{"compound": "an isolated pair of neutral Be and I atoms", "system": "lowest electronic state found, spin-unrestricted", "method": "scalar-relativistic r²SCAN", "expectation value of S² at a separation of 1 Å": 0.75, "expectation value of S² at a separation of 1.1 Å": 0.75, "expectation value of S² at a separation of 1.2 Å": 0.75, "expectation value of S² at a separation of 1.3 Å": 0.75, "expectation value of S² at a separation of 1.4 Å": 0.75, "expectation value of S² at a separation of 1.5 Å": 0.75}